Computed values

With PBEsol on r2SCAN+rVV10 geometries, we obtain for an antipolar Pbca HfO2 (001) slab in vacuum (6 cation layers) (planes indexed using lattice constants 10.0, 5.2, 5.0 Å, after adsorption of 2 H2O on each face of the 52 Å² cell) (remark: the same calculation in r2SCAN+rVV10 missed its lab check) an E_surf (mean of both faces, relative to the crystal and free H2O at 0 K) of 0.72 J/m² and an E_ads per H2O on the clean slab (negative if exothermic) of -1.701 eV.

Calculations on the aqueous cleavage of the Ge-O bond of Ge(OH)3-OGe(OH)3 (a cluster model of GeO2) by HF with H3O⁺ (3 further explicit waters, etchant at 1 mol/L, its parts already together, associative path) with ωB97M-V/C-PCM//B3LYP-D4 (remark: this method missed its lab check; in ωB97M-V/SMD it lies below a neighboring minimum, so is no barrier from that side) yield a TS2 free energy referenced to the free reactants (H-transfer step, T = 25 °C) of 25.9 kJ mol⁻¹.

With B3LYP-D4/C-PCM with 12 explicit outer waters, we obtain for [Cu(OH)2(H2O)3] in aqueous solution (square pyramidal, doublet) an average Cu–OH bond length of 1.936 angstrom, an average Cu–OH₂ bond length of 2.187 angstrom, an average number of HBs donated to the outer solvating waters of 7.5 and an avg. no. of H-bonds accepted from outer H₂O of 5.5.

Calculations on the reaction O-H* + MoCl5 → O-MoCl4* + HCl at a full inhibitor layer of 1,3-diisopropylimidazol-2-ylidene (bound by IiPr + H* → C9H17N2*; 0.7 per nm²) on a-SiO2 (4.1 OH/nm²) (A = 1.45 nm² per cell) with optB88-vdW//r2SCAN+rVV10 (remark: not checked against measurements; an unconfirmed saddle; one patch of a glass that a learned potential made; the slab has a lower form) yield an ETS − E(separated reactants) of -0.38 eV, an Ea from the adsorbed state of 1.83 eV and a shift of the transition-state energy by the inhibitor, inhibited less uninhibited surface, each at its best site of 0.24 eV.

With LAK on r2SCAN geometries, we obtain for an O atom (bonded to 1 In and 2 Ga; 3.22 Å from the defect) at interstitial H (charge -1; as a hydroxyl; nearest metals Ga at 2.4 Å, Zn at 2.5 Å, Ga at 2.7 Å, In at 2.9 Å and Zn at 3.0 Å) in low-density amorphous InGaZnO4 (5.53 g/cm³) (remark: such values missed their lab check; a learned potential made the glass; metals trap two of the electrons, and in HSE06 such forms are almost never as stable as charge +1; includes a lasting rearrangement of the glass) a ¹⁷O quadrupolar coupling constant C_Q of 5.39 MHz.

With HSE06 + Boltzmann transport with a constant mean free path, we obtain for CsCl-type LiPd (Pm-3m, no. 221) (crystal structure from r2SCAN) (remark: the same calculation in r2SCAN missed its lab check) an apparent carrier concentration from the magnitude of the mean Hall coefficient at 295 K of 3.99 ×10²² cm⁻³ and a Hall-effect mobility at 295 K per nm of carrier mean free path of 1.44 cm²/Vs.

With r2SCAN with HSE06 band edges, we obtain for Sn on Mg's site in rutile MgF2 (P42/mnm) (with the pure elements as reservoirs) (remark: not checked against measurements) an E_form (EF at midgap) of 6.06 eV and an equilibrium charge state for a mid-gap Fermi level of 0.00 e.

Calculations on the reaction BuSH → SBu* + H* (by S-H scission; BuSH = butanethiol) on clean Rh(111) (A = 0.99 nm² per cell) with r2SCAN+rVV10 (remark: this method missed its lab check on barriers; r2SCAN+rVV10's magnetism here may be an artefact) yield an Ea from the adsorbed state of 0.18 eV and an ETS − E(separated reactants) of -1.78 eV.

With DD-RSH-CAM, we obtain for B on the O site in C-type scandia (remark: the host's gap may be too wide) a charge-state transition level (-3/-1) referenced to the VBM of 6.27 eV and a charge-state transition level (-3/-1) under the CBM of 1.01 eV.

Calculations on the O interstitial solute at the 77° (9 -5 -4 -3)/(-3 8 -5 -7) asymmetric GB in hcp-Ru (MLIP stability rank 22/116 (rank 1 most stable), solute coverage 1.09 atoms/nm²) with r²SCAN yield a nearest-neighbour O–Ru spacing (minimum) of 1.95 angstrom, a Bader partial charge on the O solute of -0.99 e and an atomic volume of the O solute (Voronoi) of 10.8 Å³.

Calculations on a T-phase (P42/nmc) ZrO2 (101) film with 5 layers of metal ions and vacuum on both sides (Miller indices based on a 3.6 × 3.6 × 5.2 Å unit cell, replacement of 3 O with 2 N, 1 such per 45 Å² cell on each surface) with r2SCAN+rVV10 (remark: not checked against measurements; it may have no barrier to the lower form; only metastable) yield a surface stress along the 7.19 Å cell edge (tensile positive) of 5.25 N/m, a τ⊥ (surface stress normal to the 7.19 Å cell edge, tension positive) of 2.95 N/m and a surface shear stress magnitude along the 7.19 Å cell vector of 0.52 N/m.

Calculations on aqueous [In(C4H3O4)(OH)(H2O)4]⁺ (octahedral, singlet, ligand bound by 1 carboxyl O, protonated at carboxyl O; ligand, in any protonation state: maleate) with B3LYP-D4/C-PCM with 12 explicit outer waters yield an avg. d(In–O_carboxyl) of 2.168 angstrom, an average In–OH bond length of 2.102 angstrom, an average In–OH₂ bond length of 2.225 angstrom, a number of solute–outer water hydrogen bonds with the solute as donor of 8 and a number of HOH···solute hydrogen bonds from the outer waters of 5.

Calculations on Zn interstitial in a-ZrO2 (charge state +2, ground-state site in each structural model, averaged over models) with r²SCAN (remark: this method missed its lab check; a learned potential made the glass) yield a shortest interatomic distance from Zn of 1.94 angstrom.

With harmonic transition-state theory on r2SCAN+rVV10//rev-vdW-DF2, we obtain for the reaction Mo(N(CH3)2)4(NH)* → Mo(HN(CH3)2)(N(CH3)2)3N* on Mo/N-terminated β-Mo2N(001) (remark: the same calculation in rev-vdW-DF2 missed its lab check on barriers) a lg(k_fwd/s⁻¹) at 200 °C of -0.8, a lg(k_fwd/s⁻¹) at 300 °C of 1.6, a lg(k_fwd/s⁻¹) at 400 °C of 3.2 and a base-10 logarithm of the reverse reaction rate constant in s⁻¹ at 300 °C of 5.6.

Calculations on scission of surface-bound CHNH2 into surface-bound NH2 and CH on Pt(111) with harmonic transition-state theory on optB88-vdW//rev-vdW-DF2 (remark: the same calculation in rev-vdW-DF2 missed its lab check on barriers) yield a lg(k_fwd/s⁻¹) at 200 °C of 1.4, a lg(k_fwd/s⁻¹) at 300 °C of 3.6, a lg(k_fwd/s⁻¹) at 400 °C of 5.2 and a log10 of the reverse reaction rate per site in s⁻¹ at unit coverages and 300 °C of 2.5.

With ωB97M-V/SMD//B3LYP-D4 with no outer waters, we obtain for the aqueous [Si(C2H3NO2)(OH)3]⁻ ion (trigonal bipyramidal, singlet, ligand bound by 1 O on N and 1 carbonyl O; ligand, in any protonation state: acetohydroxamate) a Wiberg bond order from Si to the ligand's O on N of 0.64, a Wiberg bond order from Si to the ligand's carbonyl O of 0.47, a minimum Si–OH Wiberg bond order of 0.60 and a max. WBI(Si–OH) of 0.68.